We ran r²SCAN+rVV10 on the band of the bend of GeH bonded to three Ge (4 modes per cell) at the reacting site after the step Ge-H* + MoO2Cl2 → Ge-MoO2Cl* + HCl on Ge(100)-(2×1), with one H on each dimer atom (1.3 nm² cell) (remark: not checked against measurements; this method's intensities are noisy on Si and Ge, and weak ones by twofold or more; the product may have lower forms) and found that its infrared intensity I⊥ (per cell, field perpendicular to the surface plane) is 1.0 km/mol. We ran HSE06 (partly with r²SCAN force constants) + T-matrix and Boltzmann transport on C-site Fe (FeC) in 3C-SiC [#216] (charge +2, 2 unpaired electrons, Fe relaxed off the site, like an interstitial beside a vacancy, no free-carrier scattering, 1e20 defects/cm³) (remark: the same calculation in r2SCAN missed its lab check on dopants that give free carriers; the defect's scattering is probably a little low; leaves out scattering by the defect's spin or reorientation; may not be converged in the phonon mesh; from a small supercell, whose images affect the defect strongly) and found that its LTC at 300 K with a 20 nm boundary MFP is 27.7 W m-1 K-1, its LTC at 300 K with a 100 nm boundary MFP is 54.4 W m-1 K-1 and its LTC at 300 K with a 1000 nm boundary MFP is 84.4 W m-1 K-1. We ran LC-ωPBE-D3(BJ)/SMD//B3LYP-D4 on the aqueous cleavage of the Si-O bond of Si(OH)3-OSiH3 (a cluster model of SiO2) by water (helped by acetic acid) (3 further explicit waters, etchant at 1 mol/L, associative path) (remark: this method missed its lab check) and found that its effective activation Gibbs energy at 25 °C (maximum rise above the lowest preceding minimum, reactants included) is 77.9 kJ mol⁻¹ and its log10 of the pseudo-first-order Eyring rate constant per bond in s⁻¹ at 25 °C and 1 mol/L etchant is -0.9. When an isolated pair of neutral He and Ba atoms (lowest electronic state found, the interaction energy over the bare nuclei's repulsion) is calculated with scalar-relativistic r²SCAN (remark: not checked against measurements), the interatomic screening function at 0.8 Å separation is 0.0346, the interatomic screening function at 0.9 Å separation is 0.0260, the interatomic screening function at 1 Å separation is 0.0200, the interatomic screening function at 1.1 Å separation is 0.0157, the interatomic screening function at 1.2 Å separation is 0.0123 and the interatomic screening function at 1.3 Å separation is 0.00968. When an oxygen divacancy (VO–VO) in ferroelectric orthorhombic HfO₂ (charge +1, spin 1/2, on the O site with 3 Hf at a mean 2.10 Å and the O site with 4 Hf at a mean 2.18 Å, about C1 symmetry, nucleus: Hf with 6 O at 2.10 to 2.21 Å, with the most spin) is calculated with PBEsol on HSE06 geometries (remark: hardly checked against measurements for such a metal; the electron may be partly the host's own; the orbital term is left out, and may be large; the isotropic part lacks core polarization), the isotropic hyperfine coupling constant of ¹⁷⁷Hf is 156 MHz and the ¹⁷⁷Hf dipolar HFC A_dip (A∥ = A_iso + 2A_dip) is 11.0 MHz. We ran scalar-relativistic ωB97M-V on an isolated system of one neutral potassium atom and one neutral barium atom (lowest electronic state found, relative to the separate atoms) (remark: not checked against measurements) and found that its interaction energy ΔE_int at 3.25 Å is 0.649 eV, its interaction energy ΔE_int at 3.5 Å is 0.274 eV and its interaction energy ΔE_int at 3.75 Å is 0.043 eV. When an O atom (bonded to 2 In and 1 Ga; 3.27 Å from the defect) at interstitial H (charge -1; as H on metal; nearest metals Zn at 1.7 Å, Zn at 1.8 Å, Ga at 3.3 Å, In at 3.5 Å and In at 3.6 Å) in low-density non-crystalline InGaZnO₄ (mass density 5.24 g/cm³) is calculated with r2SCAN (remark: not checked against measurements; a learned potential made the glass; usually not the lowest form at this charge; includes a lasting rearrangement of the glass; without the cell's charged background, about 0.2 eV higher per unit of positive charge; with the core hole its sign may differ), the initial-state oxygen 1s core-electron binding energy minus its mean value in the film without defects is 0.16 eV and the O 1s BE shift (initial state only, same atom, defective minus pristine) is 0.39 eV. When Pd on Al's site in α-Al2O3 [R-3c] (in its lowest form at each charge) is calculated with r2SCAN (remark: the supercell may bias an open shell's anisotropy; not checked against measurements), the lowest eigenvalue of the elastic dipole tensor in charge state 0 (positive for lattice expansion) is 9.6 eV, the median of the three elastic dipole tensor eigenvalues for the defect with charge 0 (positive when the crystal tends to expand) is 10.4 eV and the P1 in the 0 charge state (elastic dipole principal values ordered P1 ≥ P2 ≥ P3, positive for dilatation of the crystal) is 16.7 eV.